Simulation summary

Compound & Case & Functional & Remark & Result \\
\hline
Al2O3 (amorphous, bare surface) & reaction [C6H6N]* + Ru(tmm)(CO)3 → [C6H6N]Ru(tmm)(CO)2* + CO (Ru(tmm)(CO)3 = tricarbonyl(trimethylenemethane)ruthenium) at a full inhibitor layer of aniline (bound by aniline → C6H6N* + H*; 2.7 per nm²), surface cell area 1.11 nm², p = 10 Pa & transition-state theory on rev-vdW-DF2//r2SCAN+rVV10 & not checked against measurements; an unconfirmed saddle; one patch of a glass that a learned potential made; with estimated vibrations & Arrhenius activation energy at 250 °C, relative to the adsorbed state 2.17 eV; lg(k/s⁻¹) for the reaction starting from the adsorbed state, 250 °C -6.7; log10(k_−1/s⁻¹) for the reverse step at 250 °C 7.9; log10 of the reactive sticking coefficient at 250 °C -17.0 \\
HfO2 (amorphous, bare surface) & bis(cyclopentadienyl)ruthenium adsorbed, 1.19 nm² supercell & ωB97M-V//r2SCAN+rVV10 & not checked against measurements; one patch of a glass that a learned potential made & ΔE_ads for the molecularly adsorbed state (negative = stable) -1.24 eV \\
W (110), bare & reaction Hf(MeCp)2Me2 → Hf(MeCp)Me2* + MeCp* (Hf(MeCp)2Me2 = dimethylbis(methylcyclopentadienyl)hafnium) at a full inhibitor layer of acetic acid (bound by AcOH → C2H3O2* + ½ H2; 7.4 per nm²), less one molecule per cell,, 1.48 nm² supercell & r2SCAN+rVV10 & not checked against measurements; a surface atom is drawn up, over an unknown barrier; from a constrained structure, not a true saddle; the inhibitors move aside, over an unknown barrier & saddle-point energy relative to the isolated reactants 6.39 eV \\
bare Cu(100) & tetrakis(dimethylamido)hafnium adsorbed on a full inhibitor layer of aniline (bound by aniline → C6H6N* + ½ H2; 3.9 per nm²), 1.01 nm² cell & transition-state theory on rev-vdW-DF2//r2SCAN+rVV10 & not checked against measurements; with estimated vibrations & log10 of the molecular desorption rate constant in s⁻¹ at 150 °C 12.3 \\
OCH3-covered SiO2(101) in the α-cristobalite phase with an areal density of 4.9 OCH3/nm² & tricarbonyl(trimethylenemethane)ruthenium adsorbed, 1.63 nm² supercell & r2SCAN+rVV10 & - & minimum H(molecule)–Si(surface) distance 3.05 Å; net Bader charge on the adsorbed molecule 0.00 e \\
wurtzite CoO(0001) with 5.7 bridging OH per nm² (a model of cobalt's native oxide) & reaction C4H12NOSi* + H* → C4H13NOSi at a full inhibitor layer of bis(dimethylamino)dimethylsilane (bound by SiMe2(NMe2)2 + H* → SiC4H12N* + C2H7N; 2.8 per nm²), 1.40 nm² cell & optB88-vdW//r2SCAN+rVV10 & r2SCAN+rVV10 missed its lab check on layers' densities and losses; this method nearly closes the oxide's gap & ΔE_rxn to the adsorbed products 1.16 eV; E_rxn, separated final state 2.20 eV; energy required to desorb the gaseous product 1.03 eV \\
Ir (111), bare & reaction Ru(EtCp)2 → Ru(EtCp)* + EtCp* (Ru(EtCp)2 = bis(ethylcyclopentadienyl)ruthenium) at a full inhibitor layer of (dimethylamino)trimethylsilane (bound by SiMe3(NMe2) → SiC5H14N* + ½ H2; 1.9 per nm²), surface cell area 1.59 nm², p = 10 Pa & transition-state theory on rev-vdW-DF2//r2SCAN+rVV10 & not checked against measurements; a higher saddle may lie on the way; from a constrained structure, not a true saddle; the inhibitors move aside, over an unknown barrier; the top may be a constrained point on the way into the layer; with estimated vibrations & lg(k/s⁻¹) for the reaction starting from the adsorbed state, 250 °C -12.5 \\
TiN(111), with a full layer of O in the places of the next N, and H on one O in three & bis(tert-butylimido)bis(dimethylamido)molybdenum adsorbed, 1.62 nm² cell & rev-vdW-DF2//r2SCAN+rVV10 & not checked against measurements & ΔE_ads for the molecularly adsorbed state (negative = stable) -1.19 eV \\
amorphous WO3 with 4.1 OH per nm² (a model of tungsten's native oxide), carrying the product of O-H* + Ru(EtCp)(NC4H4) → O-Ru(EtCp)* + pyrrole & reaction Ru(EtCp)* + H2 → RuH(EtCp)* + H* (with that H on an atom that held the fragment), 1.46 nm² cell, gas at 10 Pa & transition-state theory on HSE06-D3(BJ)//r2SCAN+rVV10 & not checked against measurements; includes a rearrangement of the surface; one patch of a glass that a learned potential made; the product can fall back, so it assumes a further step that takes 1 s; the reference surface relaxed to a lower form & log10 of the net rate per site in s⁻¹ at 150 °C, ignoring competing reactions -14.8; log10 of the net rate per site in s⁻¹ at 250 °C, ignoring competing reactions -13.9; log10 of the net rate per site in s⁻¹ at 350 °C, ignoring competing reactions -13.4; log10 of the net rate per site in s⁻¹ at 450 °C, ignoring competing reactions -12.9 \\
β-Si3N4(0001) with 6.0 OH/nm² and 6.0 NH/nm² & reaction O-H* + Mo(PhEt)2 → O-Mo(PhEt)(PhEt·H)* (Mo(PhEt)2 = bis(ethylbenzene)molybdenum), 1.50 nm² supercell & ωB97M-V//r2SCAN+rVV10 & not checked against measurements; the slab has a lower form & energy of the adsorbed products relative to the separated reactants -0.42 eV \\
hydroxylated monoclinic ZrO2(-111), with 4.5 bridging OH per nm², carrying the product of O-H* + Ru(dmpd)2 → O-Ru(dmpd)* + Hdmpd & reaction Ru(dmpd)* + H2 → RuH(dmpd)* + H* (with that H on an atom that held the fragment), surface cell area 1.33 nm², p = 10 Pa & transition-state theory on ωB97M-V//r2SCAN+rVV10 & not checked against measurements; the precursor's own reaction is doubtful & log10(k_−1/s⁻¹) for the reverse step at 250 °C 5.4 \\
Mo(110)-(2×1)-O (0.5 ML, threefold hollow sites) & reaction Ru(tmm)(CO)3 → RuC6H6O2* + CO* (Ru(tmm)(CO)3 = tricarbonyl(trimethylenemethane)ruthenium) at a full inhibitor layer of butanethiol (bound by BuSH → C4H9S* + ½ H2; 5.0 per nm²), less one molecule per cell,, surface cell area 1.82 nm², p = 10 Pa & transition-state theory on r2SCAN+rVV10 & not checked against measurements; a higher saddle may lie on the way; an unconfirmed saddle; the reference layer relaxed to a lower form; with estimated vibrations & Arrhenius activation energy at 250 °C, relative to the adsorbed state 2.14 eV; log10 of the prefactor of the reaction from the adsorbed state in s⁻¹ at 250 °C 12.5; lg(k/s⁻¹) for the reaction starting from the adsorbed state, 250 °C -8.1; log10(k_−1/s⁻¹) for the reverse step at 250 °C 2.3; log10 of the forward rate per site in s⁻¹ at 250 °C, ignoring the reverse reaction -18.0 \\
a-Si2N2O surface with 1.7 NH2 nm⁻², 3.4 OH nm⁻² and 3.4 NH nm⁻² & reaction N-H* + MoCl5 → N-MoCl4* + HCl, surface cell area 1.18 nm², p = 10 Pa & transition-state theory on r2SCAN+rVV10 & this method missed its lab check on sticking probabilities; includes a surface proton's move; its edge-sharing tetrahedra may be unusually reactive; one patch of a glass that a learned potential made; the slab has a lower form; with estimated vibrations & Arrhenius activation energy at 250 °C, relative to the adsorbed state 0.83 eV; log10 of the prefactor of the reaction from the adsorbed state in s⁻¹ at 250 °C 12.8; lg(k/s⁻¹) for the reaction starting from the adsorbed state, 250 °C 4.9 \\
bare Ru(0001) & reaction Hf(NMe2)4 → C8H23HfN4* + H* (by C-H scission; Hf(NMe2)4 = tetrakis(dimethylamido)hafnium) at a full inhibitor layer of CF3C2H4SH (bound by CF3C2H4SH → C3H4SF3* + ½ H2; 5.7 per nm²), less one molecule per cell,, 1.57 nm² cell & rev-vdW-DF2//r2SCAN+rVV10 & not checked against measurements; a product has no bond to the surface, and might desorb; the reference layer relaxed to a lower form & energy of the adsorbed products relative to the separated reactants 0.34 eV \\
silicon (100)-(2×1) surface in which every dimer carries one OH group and one hydrogen atom (OH always on the same side of the row) & bis(cyclopentadienyl)ruthenium adsorbed, 1.18 nm² supercell & transition-state theory on HSE06-D3(BJ)//r2SCAN+rVV10 & not checked against measurements & Arrhenius parameter E_a of molecular desorption at 250 °C 0.75 eV; log10 of the molecular desorption rate constant in s⁻¹ at 150 °C 7.6; log10 of the molecular desorption rate constant in s⁻¹ at 250 °C 9.3; log10 of the molecular desorption rate constant in s⁻¹ at 350 °C 10.5; log10 of the molecular desorption rate constant in s⁻¹ at 450 °C 11.3 \\
bare C54-TiSi2(001) slab & reaction MoO2Cl2 → MoO2Cl* + Cl* at a full inhibitor layer of bis(dimethylamino)dimethylsilane (bound by SiMe2(NMe2)2 → SiC4H12N* + C2H6N*; 1.3 per nm²), less one molecule per cell,, surface cell area 1.57 nm², p = 10 Pa & transition-state theory on rev-vdW-DF2//r2SCAN+rVV10 & not checked against measurements; an upper limit; its electronic state is in doubt; the slab has a lower form; with estimated vibrations & log10 of the reactive sticking coefficient at 400 °C 0.0 \\